beta-tin selenide by vdW-DF3-opt2 → density 6.18 g/cm³, energy above competing phases 7 meV/atom [measured: SnSe (Pnma): density 6.2 g/cm³]